Simulation summary

- CsBiSiS4 in P21/c: r2SCAN+rVV10 incompressibility 21 GPa
- triclinic C₁₇H₁₆O₄ in P1: r2SCAN+rVV10 C 2p electron count per atom (filled states) 2.7, occupied C 2p band center relative to the valence band maximum -5.65 eV, H 1s electron count per atom (filled states) 0.7, occupied H 1s band center relative to the valence band maximum -6.10 eV, O 2p electron count per atom (filled states) 4.2, occupied O 2p band center relative to the valence band maximum -5.07 eV
- tetragonal AuLaBa₂ in P4mm: DFT (r2SCAN) total spin magnetization with SOC 0.62 μB per formula unit
- Na3Co3MnO8 in R-3m: r2SCAN+U V/N 10 Å^3/atom
- MgTa2Pd9 in I4/mmm: DFT (r2SCAN) second-order elastic constant C11 255 GPa, second-order elastic constant C12 163 GPa, second-order elastic constant C13 148 GPa, second-order elastic constant C33 243 GPa, second-order elastic constant C44 92.9 GPa, second-order elastic constant C66 110 GPa
- orthorhombic SnGaPt₄Sc₂ in Amm2: DFT (r2SCAN) calculated E_gap 0.0 eV
- tetragonal AgY₂Si₂ in P4/mbm: DFT (r2SCAN) electric field gradient Vzz at Y 4.78 ×10²¹ V/m², EFG asymmetry (Y) 0.84, electric field gradient Vzz at Ag 0.25 ×10²¹ V/m², EFG asymmetry (Ag) 0.00, electric field gradient Vzz at Si -3.85 ×10²¹ V/m², EFG asymmetry (Si) 0.28
- K2PtC2 in P-3m1: r2SCAN + SOC spin-splitting energy ΔE (VB) 0.00 meV, VB spin-splitting coefficient α 0.00 eV Å, conduction-band spin splitting 0.00 meV, CB spin-splitting coefficient α 0.00 eV Å
- hexagonal Sr₅As₃O₁₄ in P6₃/m: DFT (r2SCAN) magnetization M 0.0 μB per atom
- tetragonal Ga₄AgIr₃La₂ in P4̄m2: DFT (r2SCAN) V/N 19 Å^3/atom
- BaCa(HPO4)2 in P21/c: DFT (r2SCAN) conduction-band density-of-states effective mass 0.51 m_0, electron effective density of states (Nc) at 300 K 9.2e+18 cm^-3, energy separation to the next conduction band 0.72 eV, hole effective mass mh* 12 m_0, hole DOS mass mdh 8.5 m_0, effective DOS Nv (T = 300 K) 6.2e+20 cm^-3
- rhombohedral WV₄ in R3̄m: DFT (r2SCAN) lightness (L*) 79, CIE 1976 a* coordinate -1, CIELAB b* 1, CIELAB chroma C* 2
- hexagonal Ir₆HfSi₄ in P6̄m2: DFT (r2SCAN) C_abs/V of a small sphere in water (400–700 nm) 10 μm²/μm³, C_abs/V of a small sphere in water (700–1350 nm) 4.6 μm²/μm³
- trigonal MgTlKBr₆ in P3̄1c: r2SCAN+rVV10 K 3p electron count per atom (filled states) 6.0, occupied K 3p band center relative to the valence band maximum -11.68 eV, Tl 6s electron count per atom (filled states) 1.1, occupied Tl 6s band center relative to the valence band maximum -5.36 eV, Tl 6p electron count per atom (filled states) 1.4, Br 4p electron count per atom (filled states) 5.5
- hexagonal Sn₂IrHf₆ in P6̄2m: DFT (r2SCAN) real part of the dielectric function at 633 nm 2.3, ε2 at 633 nm 20
- Sc4SbTeSe2 in P2/m: DFT (r2SCAN) ΔHf -1.5 eV atom⁻¹
- Sr2PdSn in Amm2: DFT (r2SCAN) DOS at EF with SOC 0.59 per eV per atom
- Bi6TiO8(PO4)2 in C2: DFT (r2SCAN) calculated Eg^dir 3.03 eV, calculated energy gap including spin-orbit interaction 2.99 eV
- monoclinic FrP₂IO₈ in C2/m: DFT (r2SCAN) ΔE(VB1–VB2) 0.69 eV
- SnTeS4 in C2/m: r2SCAN+rVV10 shifted to the HSE06 gap n (λ = 589 nm, E at 22° to a) 3.71, refractive index (589 nm, 32° from c) 4.08, RI at 589 nm (along b) 5.15
- Ba5Sb2O2 in C2/m: hybrid DFT (HSE06) calculated E_gap 1.6 eV
- ScPd2Sb in Pmmn: DFT (r2SCAN) real part of the dielectric function at 633 nm 2.6, ε2 at 633 nm 21
- rhombohedral CoTl₃Na₃F₈ in R3̄m: r2SCAN+U magnetization 0.14 T
- hexagonal SnCu₂La₂Ge in P6̄m2: DFT (r2SCAN) La 5d contribution to N(EF) in states per eV per La atom 0.47, La 4f contribution to N(EF) in states per eV per La atom 0.027, Cu 3d contribution to N(EF) in states per eV per Cu atom 0.053, Sn 5s contribution to N(EF) in states per eV per Sn atom 0.004, Sn 5p contribution to N(EF) in states per eV per Sn atom 0.13, Ge 4s contribution to N(EF) in states per eV per Ge atom 0.003